Computed values

## monoclinic hafnia, Si_{Hf}-V_{O} complex, charge -1, spin 1/2, on the O site with 3 Hf at a mean 2.08 Å, about C1 symmetry, nucleus: Hf with 7 O at 2.03 to 2.25 Å, 3.41 Å from the atom with the most spin
DD-PBE0 on HSE06 geometries results
remark: the isotropic part lacks core polarization
A_iso(¹⁷⁷Hf): 17.7 MHz
¹⁷⁷Hf anisotropic hyperfine parameter b (A∥ = a + 2b): 0.86 MHz